Computed values

Calculations on the etch step (*Si)(*SiH)2SiH + H2O(g) + H2O(g) → (*Si)(*SiH)SiH(OH) + *SiH2 + H2O(g) (H2O breaking the Si-Si chain bond, with a second H2O as the proton's relay) on hydrogen-terminated silicon (110) with one Si-H bond per top-layer atom (1.25 nm² cell) with r²SCAN+rVV10 yield a length of the new Si-O bond in the product of 1.65 Å and a length of the new Si-H bond in the product of 1.49 Å. With r²SCAN+rVV10, we obtain for the reaction O-SiH(NMe2)2* + O3 → O-Si(NMe2)2(OOOH)* (oxidant's insertion; following O-H* + SiH(NMe2)3 → O-SiH(NMe2)2* + HNMe2; the grafted Si is bonded to one O of the surface) on OH-terminated α-cristobalite SiO2(101), 4.9 single SiOH/nm² (1.63 nm² cell) a length of the new Si-O bond in the product of 1.68 Å and a length of the new H-O bond in the product of 0.99 Å.